Calculations on n-type carriers in Cu₃VTeS₃ (R3m) with HSE06 + spin-orbit coupling yield a Seebeck coefficient at 600 K and a carrier concentration of 1e+18 cm⁻³ of -791 μV/K, a Seebeck coefficient at 600 K and a carrier concentration of 1e+19 cm⁻³ of -593 μV/K, a Seebeck coefficient at 600 K and a carrier concentration of 1e+20 cm⁻³ of -395 μV/K and a Seebeck coefficient at 600 K and a carrier concentration of 1e+21 cm⁻³ of -203 μV/K.

Calculations on valence-band holes in ZnSiO₃ (Ibam) with HSE06 + spin-orbit coupling (remark: The holes are so heavy that they may hop rather than move in bands, which the calculation assumes) yield a Seebeck coefficient at 600 K and a carrier concentration of 1e+18 cm⁻³ of 883 μV/K, a Seebeck coefficient at 600 K and a carrier concentration of 1e+19 cm⁻³ of 684 μV/K, a Seebeck coefficient at 600 K and a carrier concentration of 1e+20 cm⁻³ of 486 μV/K and a Seebeck coefficient at 600 K and a carrier concentration of 1e+21 cm⁻³ of 288 μV/K.

With r²SCAN + spin-orbit coupling, we obtain for n-type carriers in LaAgSb₂ (P4/nmm) (remark: The undoped crystal's own electrons and holes change the coefficient by 10 μV/K or more up to 10²¹ per cm³ at 300 K, up to 10²¹ at 600 K and up to 10²¹ at 900 K, and the second set's often at heavier doping and lower temperature too. Those values, of which some even have their sign reversed, hang on the overlap, and on giving electrons and holes the same relaxation time. r2SCAN can close a real gap) a Seebeck coefficient at 600 K and a carrier concentration of 1e+18 cm⁻³ of -28 μV/K, a Seebeck coefficient at 600 K and a carrier concentration of 1e+19 cm⁻³ of -28 μV/K, a Seebeck coefficient at 600 K and a carrier concentration of 1e+20 cm⁻³ of -25 μV/K and a Seebeck coefficient at 600 K and a carrier concentration of 1e+21 cm⁻³ of -4 μV/K.

With r²SCAN + spin-orbit coupling, we obtain for n-type carriers in SrY₂Si₃O₁₀ (P1̄) a Seebeck coefficient at 600 K and a carrier concentration of 1e+21 cm⁻³ of -8 μV/K.

Calculations on n-type carriers in ZnS (P3m1) with HSE06 + spin-orbit coupling yield a Seebeck coefficient at 600 K and a carrier concentration of 1e+18 cm⁻³ of -376 μV/K, a Seebeck coefficient at 600 K and a carrier concentration of 1e+19 cm⁻³ of -191 μV/K and a Seebeck coefficient at 600 K and a carrier concentration of 1e+20 cm⁻³ of -60 μV/K.

Calculations on electrons in quartz-type BAsO4 (P3121) with r²SCAN + spin-orbit coupling yield a Seebeck coefficient at 600 K and a carrier concentration of 1e+21 cm⁻³ of -33 μV/K.

Calculations on holes in cubic Pb2ScTaO6 (Fm-3m) with HSE06 + spin-orbit coupling yield a Seebeck coefficient at 600 K and a carrier concentration of 1e+18 cm⁻³ of 602 μV/K, a Seebeck coefficient at 600 K and a carrier concentration of 1e+19 cm⁻³ of 404 μV/K, a Seebeck coefficient at 600 K and a carrier concentration of 1e+20 cm⁻³ of 216 μV/K and a Seebeck coefficient at 600 K and a carrier concentration of 1e+21 cm⁻³ of 98 μV/K.

Calculations on valence-band holes in LuNbO₄ (P2/c) with HSE06 + spin-orbit coupling yield a Seebeck coefficient at 600 K and a carrier concentration of 1e+18 cm⁻³ of 712 μV/K, a Seebeck coefficient at 600 K and a carrier concentration of 1e+19 cm⁻³ of 514 μV/K, a Seebeck coefficient at 600 K and a carrier concentration of 1e+20 cm⁻³ of 321 μV/K and a Seebeck coefficient at 600 K and a carrier concentration of 1e+21 cm⁻³ of 166 μV/K.

Calculations on n-type carriers in Zn₅SeS₄ (P3m1) with HSE06 + spin-orbit coupling yield a Seebeck coefficient at 600 K and a carrier concentration of 1e+18 cm⁻³ of -368 μV/K, a Seebeck coefficient at 600 K and a carrier concentration of 1e+19 cm⁻³ of -180 μV/K and a Seebeck coefficient at 600 K and a carrier concentration of 1e+20 cm⁻³ of -60 μV/K.

With HSE06 + spin-orbit coupling, we obtain for electrons in Cs3BAs2 (C2/c) a Seebeck coefficient at 600 K and a carrier concentration of 1e+21 cm⁻³ of -77 μV/K.

With r²SCAN + spin-orbit coupling, we obtain for valence-band holes in Hg₂ZnS₃ (P3m1) (remark: The undoped crystal's own electrons and holes change the coefficient by 10 μV/K or more up to 10¹⁹ per cm³ at 600 K and up to 10¹⁹ at 900 K, and the second set's often at heavier doping and lower temperature too. Those values, of which some even have their sign reversed, hang on the gap, and on giving electrons and holes the same relaxation time. r2SCAN usually makes a gap too narrow. HSE06 gives these bands a gap of 0.97 eV) a Seebeck coefficient at 600 K and a carrier concentration of 1e+18 cm⁻³ of -13 μV/K.

Calculations on n-type carriers in Sb₈Te₉ (R3̄m) with r²SCAN + spin-orbit coupling (remark: The undoped crystal's own electrons and holes change the coefficient by 10 μV/K or more up to 10¹⁹ per cm³ at 300 K, up to 10²⁰ at 600 K and up to 10²⁰ at 900 K, and the second set's often at heavier doping and lower temperature too. Those values, of which some even have their sign reversed, hang on the overlap, and on giving electrons and holes the same relaxation time. r2SCAN can close a real gap. HSE06 gives these bands no gap) yield a Seebeck coefficient at 600 K and a carrier concentration of 1e+19 cm⁻³ of 6 μV/K.

With HSE06 + spin-orbit coupling, we obtain for valence-band holes in tetragonal BaCu₂S₂ a Seebeck coefficient at 600 K and a carrier concentration of 1e+18 cm⁻³ of 759 μV/K, a Seebeck coefficient at 600 K and a carrier concentration of 1e+19 cm⁻³ of 560 μV/K, a Seebeck coefficient at 600 K and a carrier concentration of 1e+20 cm⁻³ of 365 μV/K and a Seebeck coefficient at 600 K and a carrier concentration of 1e+21 cm⁻³ of 182 μV/K.

With HSE06 + spin-orbit coupling, we obtain for electrons in Pb2ZrTiO6 (P4mm) a Seebeck coefficient at 600 K and a carrier concentration of 1e+18 cm⁻³ of -454 μV/K, a Seebeck coefficient at 600 K and a carrier concentration of 1e+19 cm⁻³ of -260 μV/K and a Seebeck coefficient at 600 K and a carrier concentration of 1e+20 cm⁻³ of -101 μV/K.

With HSE06 + spin-orbit coupling, we obtain for electrons in Ba5Sb2OSe (P4/mmm) a Seebeck coefficient at 600 K and a carrier concentration of 1e+18 cm⁻³ of -440 μV/K, a Seebeck coefficient at 600 K and a carrier concentration of 1e+19 cm⁻³ of -248 μV/K and a Seebeck coefficient at 600 K and a carrier concentration of 1e+20 cm⁻³ of -97 μV/K.

Calculations on valence-band holes in Tl₂Sr(SeO₄)₂ (R3̄m) with HSE06 + spin-orbit coupling yield a Seebeck coefficient at 600 K and a carrier concentration of 1e+18 cm⁻³ of 840 μV/K, a Seebeck coefficient at 600 K and a carrier concentration of 1e+19 cm⁻³ of 641 μV/K, a Seebeck coefficient at 600 K and a carrier concentration of 1e+20 cm⁻³ of 443 μV/K and a Seebeck coefficient at 600 K and a carrier concentration of 1e+21 cm⁻³ of 246 μV/K.